Computed values

We ran LAK ΔSCF on r2SCAN geometries on an O atom (of a hydroxyl; neighbours Zn at 2.02 Å (which has 4 O), In at 2.15 Å (6 O), In at 2.26 Å (6 O); H at 1.003 Å; 1.0 Å from the defect) at interstitial H (charge +1; as a hydroxyl; nearest metals Zn at 2.2 Å, Zn at 2.5 Å, In at 2.6 Å, In at 2.6 Å and In at 2.8 Å) in amorphous In-Zn-O with In:Zn = 1:2 (remark: a learned potential made the glass; without the cell's charged background, about 0.2 eV higher per unit of positive charge) and found that its core-level O 1s binding-energy shift (relative to its element's mean in the defect-free film) is 1.34 eV. When the gas-phase protolysis SnCl2F2 + HF → SnClF3 + HCl is calculated with transition-state theory with Eckart tunneling on CCSD(T)//ωB97X-D3(BJ) (remark: the same calculation in ωB97M-V missed its lab check on rates; its basis overbinds saddles with such heavy atoms, so the barrier is probably too low), the log10 of the rate constant in cm³ molecule⁻¹ s⁻¹ (100 °C, high-pressure limit) is -21.6, the log10 of the rate constant in cm³ molecule⁻¹ s⁻¹ (200 °C, high-pressure limit) is -19.8, the log10 of the rate constant in cm³ molecule⁻¹ s⁻¹ (300 °C, high-pressure limit) is -18.6 and the log10 of the rate constant in cm³ molecule⁻¹ s⁻¹ (400 °C, high-pressure limit) is -17.7. When a 2-atom Sb cluster on monolayer 1T-SnS2 (unreacted with the surface) is calculated with HSE06+D3(BJ)//r2SCAN+rVV10 (remark: the same calculation in r2SCAN+rVV10 missed its lab check), the energy of the heaped or upright form less the flat-lying form is 0.10 eV. When a S dopant on a N site neighboring a H interstitial in zinc-blende boron nitride (charge +1, spin 1/2, about Cs symmetry, nucleus: N with 4 B at 1.53 to 1.57 Å, 3.6 Å from the atom with the most spin, mean of 2 alike) is calculated with DD-PBE0 on HSE06 geometries (remark: this charge is never the stable one), the isotropic ¹⁴N hyperfine coupling a is 7.27 MHz, the axial ¹⁴N hyperfine coupling b (A∥ = a + 2b) is 0.52 MHz, the quadrupole coupling eQVzz/h of ¹⁴N is -0.28 MHz and the net spin on the atom (in its Voronoi cell) is 0.010 electrons. We ran HISS on an O vacancy with added N near the interface of orthorhombic Hf₀.₅Zr₀.₅O₂(100) on amorphous SiO₂ (orthorhombic Hf₀.₅Zr₀.₅O₂ side, distance to interface 1 = 0.3 Å) (remark: one site in one model; a metastable level in HSE06; the passivant doesn't stay bonded at the defect; includes a wider rearrangement of the stack; its depth differs with its charge; the same calculation in HSE06 missed its lab check) and found that its transition level above valence band of orthorhombic Hf0.5Zr0.5O2 (+5/+4) is 2.63 eV. When a Ga atom (with a share of the trapped electrons; neighbours O at 1.89, 1.93 and 1.95 Å; nearest metal In at 2.71 Å; 1.59 Å from the defect) at an O vacancy (charge 0; the missing O was bonded to 1 In and 2 Ga; nearest metals Ga at 1.6 Å, In at 1.7 Å, Ga at 1.9 Å, Ga at 3.0 Å and Ga at 3.4 Å) in amorphous In-Ga-O with In:Ga = 1:2 is calculated with LAK ΔSCF on r2SCAN geometries (remark: not checked against measurements; a learned potential made the glass), the core-level Ga 2p binding-energy shift (relative to its element's mean in the defect-free film) is -0.43 eV. We ran DFT (PBEsol) on the band of the symmetric Ge-Si stretch of SiH2 bonded to two Ge (one mode per cell) at the reacting site before the step SiH2* → Si* + H2(g) (bridging the two atoms of one dimer (Ge and Ge)) on otherwise H-covered Si(001)-2×1, with its top layer of Ge (2.4 nm² cell) (remark: not checked against measurements; rough, from few k-points) and found that its infrared intensity (per cell, summed over both in-plane directions) is 0.0 km/mol. We ran rev-vdW-DF2 on the reaction SiCl(CH3)3* → SiCl(CH3)2* + CH3* on Ni(111) (remark: this method missed its lab check; a lower path, on which other bonds change too, may exist) and found that its activation barrier from the adsorbed reactant is 1.44 eV and its energy of the transition state relative to the gas-phase reactant is 0.87 eV. When the vapor-phase conversion of ReF₆ to Re(CH₃CH(CH₃)O)F₅ by protonolysis with CH₃CH(CH₃)OH (byproduct HF) is calculated with PBE0-D3(BJ)//ωB97X-D3(BJ) (remark: the same calculation in ωB97M-V missed its lab check on transition metals' reaction enthalpies; strong spin-orbit coupling is left out), the reaction enthalpy at 298 K is -59.6 kJ/mol. When zirconium(III) nitride (Fm3̄m) (pure shear stress on the (110) plane in the [11̄0] direction) is calculated with DFT (PBEsol) (remark: not checked against measurements; in r2SCAN an instability sets in before the peak), the engineering shear strain at the peak stress is 17.5 %. We ran rev-vdW-DF2//r2SCAN+rVV10 on the removal of one surface atom as AuF(g) on F-covered Au(111) at a coverage of 27.5 F atoms/nm², starting from the clean surface (in-plane supercell area: 0.87 nm2) (remark: not checked against measurements; a rebuilt layer, which a real surface needn't reach; an upper bound) and found that its removal energy (at the easiest site found, with any ligands taken from the surface) is 3.10 eV. When Mo(PF₃)₆/SiCl₄/H₂ thermal ALD of MoSi₂ on Si-terminated hexagonal MoSi₂(101̄1) (doses: 10 Pa for 2 s then 100 Pa for 10 s then 100 Pa for 10 s, with 5 s purges) is calculated with a mean-field microkinetic model on optB88-vdW//rev-vdW-DF2 (worse than guessing on published processes) (remark: this model missed its lab check; no growth of MoSi2; that may be false, as this functional puts deposition too far uphill), the net Mo growth per cycle (100 °C) is 0.00 atoms/nm², the net Si growth per cycle (100 °C) is 0.00 atoms/nm², the net Mo growth per cycle (200 °C) is 0.00 atoms/nm², the net Si growth per cycle (200 °C) is 0.00 atoms/nm², the net Mo growth per cycle (300 °C) is 0.00 atoms/nm² and the net Si growth per cycle (300 °C) is 0.00 atoms/nm².